Computed values

Within LAK on r2SCAN geometries, an O atom (bonded to 2 Ga and 2 Zn; 3.07 Å from the defect) at interstitial H (charge -1; as H on metal; nearest metals Ga at 1.6 Å, Zn at 2.5 Å, Zn at 3.0 Å, Zn at 3.1 Å and Zn at 3.2 Å) in amorphous GaZnO_x (Ga/Zn = 2/1) (remark: such values missed their lab check; a learned potential made the glass; usually not the lowest form at this charge) is found to have an electric quadrupole coupling constant C_Q of the O-17 nucleus of 3.83 MHz.
The band of the symmetric Ru-N stretch of NH2 bonded to two Ru (2 modes per cell) at the reacting site after the step N2H4 → NH2* + NH2* (N2H4 dissociates at its N-N bond) on pristine Ru(0001) slab (computational cell 1.0 nm² in area) was studied in rev-vdW-DF2 (remark: the product may have lower forms), where its average length of the bonds undergoing the stretching vibration equals 2.116 Å.
Within PBEsol ΔSCF on r2SCAN+rVV10 geometries, an Al atom (in C3H11AlNO3; bonded to H, O and N, and to O of the surface) of the adsorbed product of the step O-AlH2(NMe3)* + O3 → O-AlH(NMe3)(OOOH)* (earlier: AlH3(NMe3) binds at O-H and loses H as H2) on α-cristobalite SiO2(101) with 4.9 Q³ silanols/nm² (adsorbate coverage of 0.61 per nm²) (remark: not checked against measurements; the product may have lower forms) is found to have a core-level Al 2p3/2 binding-energy shift (relative to Al bonded to 3 H and N in gaseous AlH3(NMe3)) of 1.40 eV.
Substitutional Gd on the In site in zincblende indium arsenide (space group #216) (uncharged) was studied in DFT (PBEsol), where its gadolinium–arsenic distance for the 4 closest arsenic neighbors equals 2.76 Å.
Within DFT (r2SCAN), vacancy-mediated migration of Ga in Al3Ni2 (space group #164) (substitutional on the Ni site, paired with V_Ni) (remark: not checked against measurements) is found to have a vacancy–solute binding energy, positive for attraction of 0.17 eV.
Within PBEsol on HSE06 geometries, the Zn–Ge complex (Zn_Al–Ge_Al) in wurtzite aluminum nitride (charge +1, spin 1/2, about C1 symmetry, nucleus: Al with 4 N at 1.87 to 1.90 Å, 1.9 Å from the atom with the most spin, the higher in isotropic coupling's size of 2 such) is found to have a ²⁷Al nuclear quadrupole coupling constant (NQCC) of 4.07 MHz and a spin density integrated over the atom's Voronoi cell of 0.000 electrons.
an extra W atom in amorphous Si2N2O (charge +2, Fermi level at mid-gap, mean over cells' lowest sites) was studied in DFT (r2SCAN) (remark: not checked against measurements; a learned potential made the glass; the guest binds to a flaw of the glass in some cells), where its E_sol vs. bulk W equals 5.08 eV and its formation energy with μ_W set to the energy of an isolated W atom equals -2.84 eV.
Within PW6B95-D3(BJ)//ωB97X-D3(BJ), the gas-phase protolysis RuCp2 + CH3C(O)OH → Ru(CH3C(O)O)Cp + CpH (remark: the same calculation in ωB97M-V missed its lab check on transition metals' reaction enthalpies) is found to have a H(products) − H(reactants) at 298 K of 196.5 kJ/mol.
The vacancy–Pt complex (V_Zr–Pt_Zr) in cubic zirconium nitride (in the most stable geometry along its diffusion pathway) was studied in DFT (r2SCAN) (remark: not checked against measurements), where its minimum principal component of the elastic dipole tensor (positive = expansive) equals 4.8 eV, its middle principal value of the elastic dipole tensor P_ij (positive = expands the crystal) equals 4.8 eV and its maximum eigenvalue of the elastic dipole tensor P_ij (positive = expansive) equals 5.2 eV.
Cd on Ga's site next to Mn on Ga's site in wurtzite GaN (space group P63mc) (charge 0, spin 3/2, about Cs symmetry, nucleus: Ga with 4 N at 1.93 to 1.96 Å, 3.21 Å from the atom with the most spin, mean of 2 alike) was studied in hybrid DFT (HSE06) (remark: the isotropic part lacks core polarization), where its gallium-69 hyperfine parameter along the principal axis of weakest coupling equals 28.9 MHz, its gallium-69 hyperfine parameter along the principal axis of second-strongest coupling equals 29.1 MHz and its principal value of A(⁶⁹Ga) with the greatest magnitude equals 34.3 MHz.
The etch step (*N)(*O)2Si(NH2) + HF(g) + H2O(g) → (*O)2SiF(NH2) + *NH + H2O(g) (HF breaking the Si-N back bond, with H2O as the proton's relay) on a-Si2N2O (1.7 NH2 nm⁻², 3.4 OH nm⁻², 3.4 NH nm⁻²) (Si site, starting coordination 2 O (1.63, 1.64 Å) + 2 N (1.71, 1.72 Å), rupture of the 1.72 Å bond, lateral cell area 1.18 nm²) was studied in transition-state theory on HSE06-D3(BJ)//r2SCAN+rVV10 (remark: r2SCAN+rVV10 missed its lab check on barriers; a higher saddle may lie on the way; its edge-sharing tetrahedra may be unusually reactive; one patch of a glass that a learned potential made; one site of one small amorphous model; the surface is metastable, as it has a lower form), where its log10 of the rate constant in s⁻¹ for reaction from the adsorbed state at 25 °C equals -10.5, its log10 of the rate constant in s⁻¹ for reaction from the adsorbed state at 250 °C equals -0.8 and its log10 of the rate constant in s⁻¹ for reaction from the adsorbed state at 600 °C equals 4.3.
An O atom (bonded to 2 In and 1 Ga; to 1 In, 1 Ga and 1 Zn without the defect; 2.75 Å from the defect) at an O vacancy (charge +2; the missing O was bonded to 1 In and 2 Zn; nearest metals Zn at 2.0 Å, In at 2.0 Å, Zn at 2.1 Å, Ga at 3.5 Å and In at 3.7 Å) in amorphous In-Ga-Zn oxide (In:Ga:Zn = 1:2:1) was studied in DFT (r2SCAN) (remark: not checked against measurements; a learned potential made the glass; includes a lasting rearrangement of the glass; without the cell's charged background, about 0.2 eV higher per unit of positive charge; with the core hole its sign may differ), where its O 1s binding energy shift in the initial-state approximation, relative to the O mean in the pristine film equals -0.16 eV and its O 1s binding energy shift in the initial-state approximation, relative to the same atom without the defect equals 0.51 eV.
Within HSE06 on r2SCAN geometries, an O atom (bonded to 2 In and 2 Ga; 3.11 Å from the defect) at an O vacancy (charge +2; the missing O was bonded to 1 In, 2 Ga and 1 Zn; nearest metals Zn at 2.4 Å, Ga at 2.5 Å, In at 2.8 Å, Ga at 2.9 Å and Ga at 3.5 Å) in amorphous 3:2:1 indium-gallium-zinc oxide (remark: such values missed their lab check; a learned potential made the glass) is found to have an electric quadrupole coupling constant C_Q of the O-17 nucleus of 3.26 MHz.
Within r2SCAN+rVV10 on rescaled rev-vdW-DF2 geometries, O diffusion toward the bulk at the Cu(111) surface (5.9 oxygen adatoms per square nanometer (3 per cell), all left on the surface but the most weakly bound, which moves from its best buried site no deeper than 2.15 Å to its best site 2.15 to 4.3 Å deep) (remark: not checked against measurements; a host atom moved far off its site; the saddle leads to a state with another adatom moved) is found to have an overall ΔE‡ (no ZPE correction) of 1.32 eV.
A C atom (bonded to 3 H and N; one of 6 alike) of intact adsorbed HfCp(NMe2)3 on pristine molybdenum (110) substrate (adsorbate coverage of 0.89 per nm²) was studied in r2SCAN ΔSCF on r2SCAN+rVV10 geometries (remark: not checked against measurements; partly dissociated, with a bond stretched by over 18%; the hole is probably overscreened in this small cell; a charge-transfer final state, so the main line may lie higher), where its C 1s CLS (ref.: C bonded to 3 H and N in HfCp(NMe2)3 gas, WF of adsorbate-free surface added) equals -0.04 eV and its final-state (screening) part of the C 1s shift (relative to C bonded to 3 H and N in gaseous HfCp(NMe2)3, after adding the adsorbate-free surface's work function) equals -1.39 eV.
Within RPBE ΔSCF on r2SCAN+rVV10 geometries, an O atom (in C3NiO3; bonded to C; one of 3 alike) of the adsorbed product of the step Ni(CO)4 → Ni(CO)3* + CO* on pristine aluminum (111) substrate (adsorbate coverage of 0.91 per nm²) (remark: not checked against measurements; the product may have lower forms) is found to have an O 1s binding energy shift relative to O bonded to C in gas-phase Ni(CO)4 (work function of the adsorbate-free surface added) of -3.26 eV.